Task: estimate the GGA-PBEsol result for LuLaO₃ in C2/m (remark: doubtful: the cell and its end members may not have kept one structure).
Answer: ΔH_mix relative to Lu₂O₃ (P3̄m1) and La₂O₃ (P3̄m1) 39.58 meV atom⁻¹